Calculated properties

one added water molecule (whole or as two hydroxyls) in amorphous In-Zn oxide (In:Zn = 1:3), at a site beside a void where it rests at charge 0 as two hydroxyls, with O bonded to Zn at 2.00 Å, In at 2.14 Å, Zn at 2.15 Å, and O bonded to Zn at 1.94 Å, Zn at 2.02 Å, Zn at 2.10 Å, Fermi level at the conduction band minimum, against water vapour
functional: HISS
remark: a learned potential made the glass; not checked against measurements, and a related check on crystals missed; without dispersion; one site in one model
energy of formation for charge state 0: -1.49 eV